First-principles data

formula  symmetry  method  result
CsErVBr$_{6}$  P312, no. 149  r²SCAN+U+rVV10  effective density of states in the valence band at room temperature 1.2e+21 cm^-3; VB1–VB2 splitting in the spin channel of the VBM 0.00 eV; splitting between the highest spin-up and highest spin-down valence states 1.62 eV
P$_{4}$N$_{4}$Br$_{8}$  P4$_{2}$/n, no. 86  r²SCAN+rVV10  hole effective mass m$_{h}$* in the (001) plane 15 m_0; hole effective mass along the c axis 26 m_0